First-principles data

Calculations on MnFe<sub>2</sub>ZnN in P4/mmm, no. 123 with HSE03 yield a largest single-site spin moment (m<sub>max</sub>) of 3.455 Bohr magnetons.

Calculations on neutral antisite tin on the selenium sublattice (site 1 of 2) in Sn<sub>5</sub>GeSe<sub>6</sub> in C2/m, no. 12 (supercell of 36 atoms) with DFT-LDA yield a largest single-site spin moment (m<sub>max</sub>) of 0.000 Bohr magnetons.

Calculations on a (11-20)-oriented surface of copper chromium disulfide (CuCrS<sub>2</sub>) in R3m, no. 160 (t<sub>film</sub> = 3.5 Å) with AM05 yield a largest single-site spin moment (m<sub>max</sub>) of 3.011 Bohr magnetons.

Calculations on Ba<sub>2</sub>V<sub>3</sub>O<sub>9</sub> in P2<sub>1</sub>, no. 4 with SOGGA yield a largest single-site spin moment (m<sub>max</sub>) of 0.916 Bohr magnetons.